Calculated properties

Crystal, System, Method, Remark, ²⁹Si a_iso [MHz], Anisotropic part b of the silicon-29 hyperfine interaction (where A∥ = a + 2b) [MHz]
4H-carborundum, "Si monovacancy next to the F interstitial, 4H polytype, charge -1, spin 1, on the hexagonal site of Si, about Cs symmetry, nucleus: Si with 4 C at 1.81 to 1.91 Å, 1.81 Å from the atom with the most spin, mean of 2 alike", r2SCAN on HSE06 geometries, the isotropic part lacks core polarization, 11.9, -0.26